Computed values

Calculations on ZnRh₂Hf₂ (space group #71) (lattice parameters set to Hf₂Co₂Zn values) with PBEsol+DMFT yield a maximum PM-phase persistent d-shell moment of 0.000 Bohr magnetons, a max. instantaneous d moment of 1.176 Bohr magnetons and a mass enhancement factor of 1.017.

With SevenNet-l3i5 (machine-learned potential), we obtain for Cr₂Ti₂C₃ (space group #12) (remark: without LO-TO splitting) a highest phonon wavenumber at q = 0 (without LO–TO splitting) of 682 1/cm.

Calculations on VAuF₆ (space group #148) with HSE12 yield a volume of 16.5 Å^3/atom.

With PET-OMat-S (machine-learned potential), we obtain for Mg4Ni3In (space group P4/mmm) a G_VRH of 30.49 GPa, a VRH-averaged elastic modulus E of 80.37 GPa, a C11 of 111.9 GPa, a C12 of 42.42 GPa, a C13 of 68.15 GPa and a C33 of 81.16 GPa.

Calculations on Sb₆S₂Te₇ (space group #12) with DFT-LDA (remark: doubtful: it includes the strain energy of another functional's geometry) yield a formation energy of -0.16 eV atom⁻¹.

Calculations on Ti₃SiO (space group #221) with RPA@PBEsol (remark: doubtful: it includes the strain energy of another functional's geometry) yield a formation energy of -1.23 eV atom⁻¹.

With HSE, we obtain for Co3Ni2Cu2 (space group C2/m) a calculated bandgap of 0.00 eV.

With rev-vdW-DF2, we obtain for PtS2O8 (space group C2/m) a G_VRH of 10.13 GPa, a VRH-averaged elastic modulus E of 26.16 GPa and a Voigt-Reuss-Hill Poisson ratio ν_VRH of 0.291.

Calculations on Pb₅SnS₂Se₄ (space group #12) with r²SCAN yield a Pb-site bond length averaged over the 6 nearest neighbours of 3.049 angstrom.

Calculations on Cu₄Sc₃Si₄ (space group #71) with r²SCAN yield a density of states N(E) averaged over approximately E_F ± 0.4 eV of 0.234 states/eV per atom.

Calculations on GaAlS₃ (space group #160) with HSE06+D3 yield a calculated bandgap of 1.47 eV.

Calculations on In₅C₃N (space group #186) ((101̄0) biaxial strain, ε = +0.75%) with vdW-DF2 yield a volume of 19.0 Å^3/atom.